Q: What does PBEsol give for Ca_i⁰ in CaMgCu2P2 [P-3m1] (24-atom cell, μi = μi(pure element))?
A: The formation energy is 2.27 eV.